formula & space group & functional & result \\
\hline
potassium silver hafnium telluride (K$_{2}$Ag$_{2}$HfTe$_{4}$) & #21 & HSE06 & computed E$_{g}$^dir 2.16 eV \\
Tl2S3 & Cc & HSE06 & computed E$_{g}$^dir 1.79 eV \\
AlSiTe & R-3m & HSE06 & computed E$_{g}$^dir 1.98 eV; computed E$_{g}$ (with SOC) 1.61 eV \\
Ag2AlBS4 & I-4 & HSE06 & computed E$_{g}$^dir 3.41 eV; computed E$_{g}$ (with SOC) 3.22 eV \\